We ran r²SCAN on AsRaRb (F-43m) and found that its net spin moment is 0.00 μ_B/atom.

We ran HSE on α-bismuth orthotantalate and found that its net spin moment is 0.00 μ_B/atom.

When HgNiSe$_{2}$ (P-3m1) is calculated with r2SCAN+rVV10, the net spin moment is 0.00 μ_B/atom.

We ran r2SCAN+rVV10 on GaO$_{6}$SnTa (P312) and found that its net spin moment is 0.00 μ_B/atom.

We ran r²SCAN on BaO$_{6}$SrTaY (P2$_{1}$) and found that its net spin moment is 0.00 μ_B/atom.

When Ag$_{2}$O$_{5}$RuSc (Pnma) is calculated with r²SCAN, the net spin moment is 0.00 μ_B/atom.

We ran r2SCAN+rVV10 on C$_{3}$SnSr$_{2}$ (Fmmm) (remark: the magnetic order is undecided) and found that its net spin moment is 0.03 μ_B/atom.

When Ba$_{2}$Cl$_{4}$K$_{2}$S (P4/nmm) is calculated with r²SCAN, the net spin moment is 0.00 μ_B/atom.

We ran r²SCAN on Li$_{2}$Nb$_{3}$O$_{3}$ (P2/m) and found that its net spin moment is 0.00 μ_B/atom.

When cubic perovskite thallium manganese trichloride (Pm-3m) is calculated with r2SCAN+U+rVV10, the net spin moment is 0.00 μ_B/atom.

When AcMnN$_{2}$ (P1) is calculated with r²SCAN, the net spin moment is 0.00 μ_B/atom.

We ran r2SCAN+rVV10 on F$_{2}$Ge$_{4}$S$_{7}$ (C2) and found that its net spin moment is 0.00 μ_B/atom.

We ran r2SCAN+U on FeHgMoO$_{4}$ (I-4m2) and found that its net spin moment is 0.00 μ_B/atom.

We ran r²SCAN on germanium(IV) oxide (I-42d) and found that its net spin moment is 0.00 μ_B/atom.

When CuF$_{12}$Nb$_{2}$ (P-1) is calculated with r2SCAN+U (remark: the magnetic order is undecided), the net spin moment is 0.07 μ_B/atom.

We ran r²SCAN on CZr$_{3}$ (R-3c) and found that its net spin moment is 0.00 μ_B/atom.

When FNO$_{2}$Zn$_{4}$ (Pc) is calculated with r²SCAN, the net spin moment is 0.00 μ_B/atom.

When SrGa2BiAs (P21/m) is calculated with r2SCAN+rVV10, the net spin moment is 0.00 μ_B/atom.

When MgN$_{4}$Nb$_{2}$ (P-3m1) is calculated with r²SCAN, the net spin moment is 0.00 μ_B/atom.

We ran r2SCAN+rVV10 on V2Au3P3 (Pmmn) (remark: the magnetic order is undecided) and found that its net spin moment is 0.04 μ_B/atom.

When Cu$_{2}$O$_{6}$Se (C2/c) is calculated with r2SCAN+rVV10, the net spin moment is 0.00 μ_B/atom.

When CoMn$_{2}$O$_{5}$ (P-1) is calculated with r2SCAN+U, the net spin moment is 0.38 μ_B/atom.

When Ti2W5Fe6 (R-3m) is calculated with LDA (remark: the magnetic order is undecided), the net spin moment is 0.00 μ_B/atom.

When CoNiO$_{2}$ (Pnnm) is calculated with r2SCAN+U, the net spin moment is 0.00 μ_B/atom.